RaHBr (space group P-6m2) by HSE06 => calculated minimum direct band gap 5.05 eV
CsGeI3 (space group R3m) by HSE06 => calculated minimum direct band gap 1.09 eV, calculated band gap with SOC 0.98 eV [measured: band gap 1.6 eV, band gap 1.63 eV]
Ge2ICl7 (space group R3) by HSE06 => calculated minimum direct band gap 3.89 eV
Cs3AgCl2 (space group P4/mmm) by HSE06 => calculated minimum direct band gap 1.87 eV
TlNa2Sb (space group Fm-3m) by HSE06 => calculated minimum direct band gap 0.84 eV, density ρ 5.72 g/cc, energy relative to the most stable decomposition products 10 meV atom⁻¹
chalcopyrite CuAlSe2 (space group I-42d) by HSE06 => calculated minimum direct band gap 2.28 eV, density ρ 4.70 g/cc, energy relative to the most stable decomposition products -77 meV atom⁻¹ [measured: band gap 2.7 eV (chalcopyrite, direct), density 4.7 g/cm³ (chalcopyrite)]
PaLuO4 (space group R-3m) by HSE06 => calculated minimum direct band gap 4.90 eV, calculated band gap with SOC 4.67 eV
Si2O3F2 (space group Fdd2) by HSE06 => calculated minimum direct band gap 7.96 eV
CsCl-type KCl by HSE06 => calculated minimum direct band gap 6.76 eV [measured: KCl (rocksalt, Fm-3m): band gap 8.4 eV]
ZnK2Cs2P2 (space group R-3m) by HSE06 => calculated minimum direct band gap 1.99 eV
CeK2Br6 (space group P-31m) by HSE06 => calculated minimum direct band gap 2.62 eV
HgPbI4 (space group Cm) by HSE06 => calculated minimum direct band gap 2.37 eV